Within r2SCAN meta-GGA, Cl5InSn2 in I4/mcm, no. 140 is found to have a D_calc of 3.86 g/cm³, an energy relative to competing phases of 24 meV atom⁻¹ and a cohesive energy of 3.03 eV atom⁻¹. Within r2SCAN meta-GGA, AgTeTl in P4/nmm, no. 129 is found to have a D_calc of 8.19 g/cm³ and a cohesive energy of 2.66 eV atom⁻¹. Within r2SCAN+rVV10, KO4TlW in C2/c, no. 15 is found to have a D_calc of 6.57 g/cm³, an energy relative to competing phases of -4 meV atom⁻¹ and a cohesive energy of 5.37 eV atom⁻¹. F2GeI4In in P3, no. 143 was studied in r2SCAN+rVV10, where its D_calc equals 4.61 g/cm³, its energy relative to competing phases equals 95 meV atom⁻¹ and its cohesive energy equals 2.89 eV atom⁻¹. Within r2SCAN meta-GGA, Cs2Pb2S3 in I213, no. 199 is found to have a D_calc of 4.31 g/cm³ and a cohesive energy of 3.21 eV atom⁻¹. HORb in Cmc21, no. 36 was studied in r2SCAN meta-GGA, where its D_calc equals 3.58 g/cm³ and its energy relative to competing phases equals -195 meV atom⁻¹. When HORb (P21/m) is measured, the density is 3.203 g/cm³ (284 K). Al9Ir3Pa2 in Cmcm, no. 63 was studied in DFT (PBEsol), where its D_calc equals 9.20 g/cm³ and its Fermi-level density of states equals 0.89 per eV per atom. Within r2SCAN meta-GGA, MoS3V in P21/m, no. 11 is found to have a D_calc of 4.78 g/cm³ and a cohesive energy of 4.84 eV atom⁻¹. NiSc3Si3W2 in Amm2, no. 38 was studied in DFT (PBE), where its D_calc equals 7.28 g/cm³, its energy relative to competing phases equals 133 meV atom⁻¹, its cohesive energy equals 5.83 eV atom⁻¹ and its Fermi-level density of states equals 0.76 per eV per atom. CaO4Sc2 in Pnma, no. 62 was studied in r2SCAN meta-GGA, where its D_calc equals 3.92 g/cm³, its energy relative to competing phases equals -17 meV atom⁻¹ and its cohesive energy equals 6.76 eV atom⁻¹. Experimentally, it has a density of 3.89 g/cm³. Within r2SCAN+rVV10, GeNa2Se4Zn in I-4, no. 82 is found to have a D_calc of 4.04 g/cm³, an energy relative to competing phases of 20 meV atom⁻¹ and a cohesive energy of 3.21 eV atom⁻¹. Ir3Lu2Sc in P4/mmm, no. 123 was studied in r2SCAN meta-GGA, where its D_calc equals 15.04 g/cm³, its cohesive energy equals 6.72 eV atom⁻¹ and its Fermi-level density of states equals 0.293 per eV per atom. CuGePSe in R3m was studied in r2SCAN meta-GGA, where its D_calc equals 5.02 g/cm³, its energy relative to competing phases equals 24 meV atom⁻¹, its cohesive energy equals 3.62 eV atom⁻¹ and its Fermi-level density of states equals 0.12 per eV per atom. BrSe3Y2 in Cmcm, no. 63 was studied in rev-vdW-DF2, where its D_calc equals 4.96 g/cm³, its energy relative to competing phases equals 49 meV atom⁻¹ and its Fermi-level density of states equals 0.21 per eV per atom. Within r2SCAN+rVV10, Cs2AgF3 in Immm is found to have a D_calc of 5.28 g/cm³, an energy relative to competing phases of 31 meV atom⁻¹ and a cohesive energy of 3.56 eV atom⁻¹. ZnSb2 in P42/mnm was studied in r2SCAN+rVV10, where its D_calc equals 5.06 g/cm³, its energy relative to competing phases equals 116 meV atom⁻¹ and its cohesive energy equals 2.36 eV atom⁻¹. LiAlO2 in Fmm2 was studied in r2SCAN meta-GGA, where its D_calc equals 2.18 g/cm³ and its energy relative to competing phases equals 156 meV atom⁻¹. Experimentally, LiAlO2 (γ, P41212) has a density of 2.55 g/cm³. Within r2SCAN+rVV10, AsBrSn in P-3m1, no. 164 is found to have a D_calc of 4.78 g/cm³ and a cohesive energy of 3.01 eV atom⁻¹. La7Pt3 in P63mc, no. 186 was studied in r2SCAN meta-GGA, where its D_calc equals 8.43 g/cm³, its energy relative to competing phases equals -22 meV atom⁻¹, its cohesive energy equals 5.30 eV atom⁻¹ and its Fermi-level density of states equals 0.99 per eV per atom. Within r2SCAN+rVV10, defect chalcopyrite In2Te4Zn is found to have a D_calc of 5.72 g/cm³, an energy relative to competing phases of -25 meV atom⁻¹ and a cohesive energy of 2.90 eV atom⁻¹. In the lab, In2Te4Zn (I-4) shows a density of 5.82 g/cm³ (direct experimental density, not x-ray). F6GeSr in R-3, no. 148 was studied in r2SCAN meta-GGA, where its D_calc equals 4.65 g/cm³ and its cohesive energy equals 4.70 eV atom⁻¹. Li3S4Ta in I-42m, no. 121 was studied in r2SCAN meta-GGA, where its D_calc equals 3.15 g/cm³ and its cohesive energy equals 4.43 eV atom⁻¹. AuNa2Tl in Fm-3m, no. 225 was studied in r2SCAN meta-GGA, where its D_calc equals 7.95 g/cm³, its energy relative to competing phases equals 92 meV atom⁻¹ and its Fermi-level density of states equals 0.40 per eV per atom. AlHoLaLi in F-43m, no. 216 was studied in r2SCAN meta-GGA, where its D_calc equals 5.36 g/cm³, its energy relative to competing phases equals 31 meV atom⁻¹ and its Fermi-level density of states equals 0.77 per eV per atom.